First-principles data

ZrC [Fm-3m], Mg solute, rich limits from the elemental reference phases or the onset of spontaneous vacancy formation, neglecting secondary compound phases
functional: optB86b-vdW on r2SCAN geometries
remark: not checked against measurements
Zr-rich equilibrium activation enthalpy of interstitial diffusion, with its most stable site as the zero of energy: 4.60 eV
C-rich equilibrium activation enthalpy of interstitial diffusion, with its most stable site as the zero of energy: 5.79 eV

HfO2/SiO2 on Si(001), added Si atom (bonded to 4 O at 1.61 to 1.66 Å; 1.9 Å into the amorphous HfO2 from the SiO2/HfO2 interface nearest the channel's lower face) at Si on Hf's site (charge 0; 1.9 Å into the amorphous HfO2 from the SiO2/HfO2 interface nearest the channel's lower face) in a stack
functional: hybrid DFT (HSE06)
remark: one small model of the interface; includes a wider rearrangement of the stack
q_IAO(Si) in the ground state: 1.74 e